We ran LDA (VWN) on Zr2Co [I4/mcm, no. 140] and found that its electronic density of states near the Fermi level (within about 0.2 eV) is 1.165 states/eV per atom.

We ran DFT (PBEsol) on MgZn3Y2Si4 [Fmmm] and found that its transverse acoustic velocity vT in polycrystalline form is 2.929 km s⁻¹ and its Debye temperature from elastic constants is 374.5 K.

We ran r2SCAN meta-GGA on ordered Hg0.8Zn0.2S [I-4m2, no. 119] (+1% uniaxial strain along [100], other dimensions held) and found that its softest optical mode frequency at q = 0 (negative if unstable) is 15.95 1/cm.

We ran GFN1-xTB (tight binding) on WTiMoS6 [P3m1, no. 156] (remark: doubtful: it relaxed to a cell whose proportions differ from the given one's by over 8%) and found that its electronic density of states near the Fermi level (within about 0.2 eV) is 0.462 states/eV per atom, its GH is 25.51 GPa, its Hill Young's modulus EH is 66.60 GPa, its C11 is 163.9 GPa, its C12 is 46.70 GPa and its C13 is 15.33 GPa.

We ran HSE06 hybrid DFT on ordered Ba0.5Ca0.5CuAg [P-3m1, no. 164] and found that its volume per atom is 25.0 A^3/atom.

When NaLiSnF6 [P312] is calculated with DD-r2SCANH, the calculated E_gap is 11.80 eV.

We ran DFT-LDA on CSi2 [C2/m, no. 12] and found that its electronic density of states near the Fermi level (within about 0.2 eV) is 0.174 states/eV per atom.

We ran HSE12s on PdPbF6 [R-3, no. 148] (remark: doubtful: it relaxed to a cell whose proportions differ from the given one's by over 8%) and found that its calculated minimum direct band gap is 3.502 eV.

When TiW2RuN4 [P-3m1, no. 164] is calculated with SevenNet-0 (machine-learned potential), the volume per atom is 10.3 A^3/atom.

When ordered In0.8Al0.2As0.8Sb0.2 [R3m, no. 160] is calculated with PET-MAD-S 1.6 (machine-learned potential), the softest optical mode frequency at q = 0 (negative if unstable) is 30.27 1/cm, the κl,avg (300 K) is 11.16 W m⁻¹ K⁻¹, the in-plane (⊥ c) lattice thermal conductivity at 300 K is 12.52 W m⁻¹ K⁻¹, the κL,c(300 K) is 8.446 W m⁻¹ K⁻¹ and the κl,avg (300 K, no isotope scattering) is 11.19 W m⁻¹ K⁻¹.

We ran HSE06 hybrid DFT on ZrZnGa2 [P4/mmm, no. 123] and found that its softest optical mode frequency at q = 0 (negative if unstable) is 127.4 1/cm.

When ZnGa2SnN4 [I-4, no. 82] is calculated with DFT (PBEsol), the bulk modulus K is 168 GPa.

We ran r2SCAN+SOC on LaAuTe [P4/nmm, no. 129] (remark: doubtful: it includes the strain energy of another functional's geometry) and found that its heat of formation is -1.31 eV per atom.

We ran DFT (PBEsol) on LiCu2Si [Fm-3m] (at 5 GPa) and found that its C44 is 120.3 GPa, its polycrystalline Poisson's ratio ν (Hill average) is 0.288, its aggregate compressional wave velocity VP is 6.203 km s⁻¹, its transverse acoustic velocity vT in polycrystalline form is 3.384 km s⁻¹ and its Debye temperature from elastic constants is 504.4 K.

When ScZrSi2Bi2 [P4mm] is calculated with optB86b-vdW, the calculated E_gap is 0.00 eV.

We ran optB88-vdW on NaTlCdTe2 [C2/m, no. 12] and found that its CBM effective mass is 0.26 m_e.

When CsRbHfCl6 [F-43m, no. 216] is calculated with r2SCAN meta-GGA, the volume per atom is 30.8 A^3/atom.

When tau-MnAl [P4/mmm] (-1.6% biaxial strain in the (110) plane) is calculated with HSE06 hybrid DFT (remark: doubtful), the softest optical mode frequency at q = 0 (negative if unstable) is 253.4 1/cm.

We ran PET-OMat-S (machine-learned potential) on InGa3N3As [Cm] (+3% biaxial strain in the (010) plane, other dimensions held) (remark: without LO-TO splitting) and found that its top zone-centre optical mode is 527 1/cm.

We ran WC on VIr [Pm-3m] and found that its electronic density of states near the Fermi level (within about 0.2 eV) is 1.583 states/eV per atom, its Fermi-surface average of vF is 3.006 10⁵ m/s, its spin polarisation of the electronic states near the Fermi level is 34.57 % and its highest spin magnetic moment among all atomic sites is 1.086 μB.

When Ag2CuSbTe4 [I-42m, no. 121] (+2% uniaxial strain along [100]) is calculated with HSE06 hybrid DFT, the volume per atom is 31.7 A^3/atom.

We ran r2SCAN meta-GGA on ordered In0.25Ga0.25Al0.5N [C2/m, no. 12] (at 12 GPa) (remark: without LO-TO splitting) and found that its top zone-centre optical mode is 750 1/cm.

When Zr2VC3 [I4/mmm, no. 139] (on the lattice of Zr2TiC3) is calculated with HSE06 hybrid DFT, the electronic density of states near the Fermi level (within about 0.2 eV) is 0.301 states/eV per atom.

We ran r2SCAN+rVV10 on Cu5SbTe2 [I4/mmm, no. 139] (on the lattice of Ni5SbTe2) and found that its softest optical mode frequency at q = 0 (negative if unstable) is 60.00 1/cm.